Simulation summary

r²SCAN gives Ta5MnFe4 (P4/mmm) a magnetization of 0.31 T and a Fermi-level spin polarization of 67 %.

r2SCAN+U gives Cu2Mn3Ti(PO4)6 (P1, triclinic) a magnetization of 0.25 T.

r2SCAN+rVV10 gives radium uranium sulfide (Ra2US4) (Pbam, orthorhombic) a magnetization of 0.11 T.

r²SCAN gives cesium vanadium selenide (CsV5Se8) (C2/m, monoclinic) a magnetization of 0.37 T and a Fermi-level spin polarization of 100 %.

r²SCAN predicts that RhPt2Cu (P4/mmm) has a magnetization of 0.38 T and a Fermi-level spin polarization of -8 %.

r²SCAN gives CuFeCr4Se4S4 (F-43m) a magnetization of 0.31 T.

r²SCAN gives YTiFe10 (Pmmm) a magnetization of 1.59 T and a Fermi-level spin polarization of -45 %.

r²SCAN gives the Ni-Ag compound Ni5Ag3 (Cmmm, orthorhombic) a magnetization of 0.32 T and a Fermi-level spin polarization of -62 %.

r2SCAN+rVV10 predicts that RbAgNpCl6 (P-31c) has a magnetization of 0.12 T.

r²SCAN gives MoNiIr2 (I4/mmm) a magnetization of 0.051 T and a Fermi-level spin polarization of -10 %.

r2SCAN+U predicts that TiTa3(PO4)6 (P1, triclinic) has a magnetization of 0.024 T.

r²SCAN predicts that Ra2MgPaO6 (Fm-3m) has a magnetization of 0.074 T and a Fermi-level spin polarization of -100 %.

r2SCAN+U+rVV10 gives rubidium titanium chloride (RbTi2Cl8) (P-1, triclinic) a magnetization of 0.037 T and a Fermi-level spin polarization of 100 %.

r²SCAN predicts that niobium nickel arsenide (NbNi9As2) (P4/mmm, tetragonal) has a magnetization of 0.16 T and a Fermi-level spin polarization of 11 %.

r²SCAN gives yttrium gold sulfide (Y7Au2S2) (Imm2, orthorhombic) a magnetization of 0.13 T and a Fermi-level spin polarization of 25 %.

r2SCAN+rVV10 gives the Ba-Co-Ir compound Ba2CoIr (R3m, rhombohedral) a magnetization of 0.21 T and a Fermi-level spin polarization of 27 %.

r²SCAN gives EuB2Se4 (I422, tetragonal) a magnetization of 0.53 T.

r²SCAN gives LaYbO3 (Pnma) a magnetization of 0.16 T.

r²SCAN predicts that Zr2V2Co15 (R-3m) has a magnetization of 1.08 T and a Fermi-level spin polarization of -49 %.

r²SCAN gives the Ba-Sr-Rh-Pt compound Ba2Sr6RhPt (Fm-3m, cubic) a magnetization of 0.041 T and a Fermi-level spin polarization of -51 %.

r²SCAN predicts that cerium beryllium plutonium nitride (CeBePuN3) (P21/m, monoclinic) has a magnetization of 0.71 T and a Fermi-level spin polarization of 96 %.

r²SCAN gives the Sc-Nb-Ru compound ScNb4Ru5 (P4/mmm, tetragonal) a magnetization of 0.088 T and a Fermi-level spin polarization of 45 %.

r²SCAN gives bismuth titanium ruthenium oxide (Bi6Ti3RuO18) (P1, triclinic) a magnetization of 0.064 T and a Fermi-level spin polarization of 100 %.

r²SCAN predicts that nickel aluminum germanide (Ni14AlGe) (P4/mmm, tetragonal) has a magnetization of 0.54 T and a Fermi-level spin polarization of -75 %.

r2SCAN+U gives yttrium magnesium chromium oxide (YMg30CrO32) (P4/mmm, tetragonal) a magnetization of 0.094 T and a Fermi-level spin polarization of 83 %.

r2SCAN+U gives Rb2UCl5F (Cm, monoclinic) a magnetization of 0.082 T.

r²SCAN gives ZrNi5Al4 (P4/mmm) a magnetization of 0.034 T and a Fermi-level spin polarization of 2 %.

r²SCAN predicts that the Rh-Pd-Pt compound RhPd2Pt2 (C2/m, monoclinic) has a magnetization of 0.42 T and a Fermi-level spin polarization of -3 %.

r²SCAN gives the Mn-V-Al compound Mn2VAl (P4/mmm, tetragonal) a magnetization of 0.84 T and a Fermi-level spin polarization of 81 %. When Mn2VAl (L2_1, Fm-3m) is measured, the saturation moment per atom is 0.455 μB.

r²SCAN predicts that the V-Cr-Ru compound VCr2Ru (F-43m, cubic) has a magnetization of 0.23 T and a Fermi-level spin polarization of 83 %.

r²SCAN predicts that the Sr-Ga-Al compound Sr8Ga2Al (C2/m, monoclinic) has a magnetization of 0.027 T and a Fermi-level spin polarization of 95 %.

r²SCAN predicts that scandium iron germanide (ScFe2Ge2) (I4/mmm, tetragonal) has a magnetization of 0.79 T and a Fermi-level spin polarization of -14 %.